Crystal & Symmetry & Case & Theory & Remark & Result \\
\hline
rutile-type IrO₂ & - & strained +2.25% in shear between [100] and [001] & r²SCAN & - & mean distance to the nearest neighbour 1.958 Å; shortest distance from Ir to its first shell of neighbours 1.958 Å; longest distance from Ir to its first shell of neighbours 1.999 Å \\
CrPSiO & Pmc2₁, #26 & ↑↑↓↓ & PBEsol & - & mean distance to the nearest neighbour 1.977 Å \\
WNb2Ge2Si4 & C2/m & +3% uniaxial strain along [001], other dimensions held & r²SCAN & - & mean distance to the nearest neighbour 2.672 Å; shortest distance from W to its first shell of neighbours 2.672 Å; longest distance from W to its first shell of neighbours 2.818 Å \\
Ni5GaP & P4/mmm & on the lattice of Pd5GaP & r²SCAN & - & mean distance to the nearest neighbour 2.498 Å; mean distance from the Ni site to its first shell of neighbours 2.628 Å \\
WMo3Se3Te5 & P3m1 & +3% biaxial strain in the (0001) plane, other dimensions held & rev-vdW-DF2 & - & mean distance to the nearest neighbour 2.666 Å; shortest distance from W to its first shell of neighbours 2.741 Å; longest distance from W to its first shell of neighbours 2.741 Å \\
NbS & P-6m2 & +2.25% biaxial strain in the (0001) plane, other dimensions held & r²SCAN & - & mean distance to the nearest neighbour 2.558 Å; shortest distance from Nb to its first shell of neighbours 2.558 Å; longest distance from Nb to its first shell of neighbours 2.558 Å \\
VZrCN & P4mm & on the lattice of TiZrCN & r²SCAN & - & mean distance to the nearest neighbour 2.102 Å; mean distance from the V site to its 6 nearest neighbours 2.218 Å \\
Au₄TeSeS₆ & P1, #1 & constrained to the Ag₄TeSeS₆ lattice & r²SCAN & - & mean distance to the nearest neighbour 2.289 Å; mean distance from the Au site to its 4 nearest neighbours 2.708 Å \\
BiAuCs₂ & Cmcm, #63 & +3% biaxial (001) strain at constant perpendicular cell length & HSE06 & - & mean distance to the nearest neighbour 3.266 Å; shortest distance from Bi to its first shell of neighbours 2.757 Å; longest distance from Bi to its first shell of neighbours 2.757 Å \\
triclinic NbS₃ & - & strained +3% in shear between [100] and [010] & HSE06+D3 & - & mean distance to the nearest neighbour 2.230 Å; shortest distance from Nb to its first shell of neighbours 2.432 Å; longest distance from Nb to its first shell of neighbours 2.654 Å \\
InAl4NAs4 & Imm2 & on the lattice of GaAl4NAs4 & r²SCAN & - & mean distance to the nearest neighbour 2.228 Å; mean distance from the In site to its 4 nearest neighbours 2.432 Å \\
TlAlO2 & Ima2 & on the lattice of TlGaO2 & HSE06 & - & mean distance to the nearest neighbour 2.033 Å; mean distance from the Al site to its 4 nearest neighbours 1.785 Å \\
NaCoRhF6 & P312 & on the lattice of AgCoRhF6 & r²SCAN & - & mean distance to the nearest neighbour 2.053 Å; mean distance from the Na site to its 6 nearest neighbours 2.407 Å \\
FeTlSe₂ & C2/m, #12 & ε = -3% along [010], all other strain components zero & r²SCAN & not the ground state; doubtful & mean distance to the nearest neighbour 2.458 Å; shortest distance from Tl to its first shell of neighbours 3.139 Å; longest distance from Tl to its first shell of neighbours 3.362 Å \\
L12 Fe₃Ge & - & +3% biaxial (001) strain at constant perpendicular cell length & r²SCAN & - & mean distance to the nearest neighbour 2.631 Å; shortest distance from Ge to its first shell of neighbours 2.631 Å; longest distance from Ge to its first shell of neighbours 2.669 Å \\
CH₇N₇O₄ & Pc, #7 & +1.5% biaxial (001) strain at constant perpendicular cell length & HSE06+D3 & - & mean distance to the nearest neighbour 1.115 Å; shortest distance from N to its first shell of neighbours 1.007 Å; longest distance from N to its first shell of neighbours 1.362 Å \\